Computed values

Hf4AuZnN2 (hafnium gold zinc nitride) (space group P-6m2) by r2SCAN+SOC → DOS near EF (about ±0.2 eV) 0.382 states/eV per atom
BiSb3P4S4 (space group P1) by PET-MAD-S 1.6+D3(BJ) (machine-learned potential) → V/N 26.8 A^3/atom